DFT results

Crystal, Space group, Case, Theory, Remark, Result
OSc2Sn, "P6_3/mmc, #194", -, DFT (PBEsol), -, density of states within about 0.2 eV of the Fermi energy 0.462 states/eV per atom
GePPd5, "P4/mmm, #123", on the lattice of Pd5SnP, r2SCAN meta-GGA, -, density of states within about 0.2 eV of the Fermi energy 0.461 states/eV per atom; GH 37.08 GPa; VRH Young's modulus 101.9 GPa; elastic stiffness constant C11 181.3 GPa; elastic stiffness constant C12 138.3 GPa; elastic stiffness constant C13 98.63 GPa
TaMoC2, P-6m2, -, LAK, -, density of states within about 0.2 eV of the Fermi energy 0.504 states/eV per atom; average Fermi velocity 3.703 10⁵ m/s
Ag6CaLa2, "P6/mmm, #191", -0.8% uniaxial strain along [11-20], r2SCAN meta-GGA, -, density of states within about 0.2 eV of the Fermi energy 0.717 states/eV per atom; strain energy 0.112 meV per atom; uniaxial stress (tension positive) -0.260 GPa
Cs2F5NbORb, "I4mm, #107", -, SCAN+rVV10, "doubtful: a missing or small moment may come from starting with too little spin, or none", density of states within about 0.2 eV of the Fermi energy 0.551 states/eV per atom
Pt2TiW, "Cmmm, #65", -, DFT (PBEsol), -, "density of states within about 0.2 eV of the Fermi energy 0.602 states/eV per atom; average Fermi velocity 4.583 10⁵ m/s; GH 143.7 GPa; VRH Young's modulus 367.4 GPa; VRH Poisson's ratio 0.278; speed of sound (longitudinal, polycrystalline) 5.201 km s⁻¹"
Mo4Zr, I4/m, -, WC, -, density of states within about 0.2 eV of the Fermi energy 0.564 states/eV per atom
BiTe, F-43m, -, r2SCAN meta-GGA, doubtful, density of states within about 0.2 eV of the Fermi energy 0.837 states/eV per atom; average Fermi velocity 6.236 10⁵ m/s
InBi3Se2Te4, Imm2, -, r2SCAN meta-GGA, -, density of states within about 0.2 eV of the Fermi energy 0.503 states/eV per atom
FeLa2MgO6, "C2/m, #12", at 6 GPa, SCAN, -, density of states within about 0.2 eV of the Fermi energy 0.413 states/eV per atom; electron spin polarization in an energy window around EF -100 %; largest single-site spin moment (m_max) 1.646 μB
Au8Mg, "I4/mmm, #139", -, r2SCAN meta-GGA, -, density of states within about 0.2 eV of the Fermi energy 0.311 states/eV per atom
Ti3GeO, Pm-3m, on the lattice of Ti3PbO, r2SCAN meta-GGA, -, density of states within about 0.2 eV of the Fermi energy 0.690 states/eV per atom; electron spin polarization in an energy window around EF -9.31 %; GH 58.31 GPa; VRH Young's modulus 140.2 GPa; elastic stiffness constant C11 172.3 GPa; elastic stiffness constant C12 31.34 GPa
HfZr2Ag, P4/mmm, -1% biaxial strain in the (110) plane, DFT (PBEsol), -, density of states within about 0.2 eV of the Fermi energy 0.780 states/eV per atom; average Fermi velocity 2.952 10⁵ m/s; strain energy 1.915 meV per atom; average in-plane stress (σxx + σyy)/2 (tensile > 0) -1.395 GPa
CCrMoSi2Y2, "Cm, #8", -, MN15-L, -, density of states within about 0.2 eV of the Fermi energy 0.312 states/eV per atom
Co2Fe3Mn2, "Cm, #8", +5.4% shear strain between [010] and [001], r2SCAN meta-GGA, -, density of states within about 0.2 eV of the Fermi energy 0.560 states/eV per atom; electron spin polarization in an energy window around EF -49.40 %; largest single-site spin moment (m_max) 3.513 μB
C5CrSi3W, "P3m1, #156", on the lattice of WTiSi3C5, GAM, -, density of states within about 0.2 eV of the Fermi energy 0.247 states/eV per atom; electron spin polarization in an energy window around EF 6.27 %; largest single-site spin moment (m_max) 2.425 μB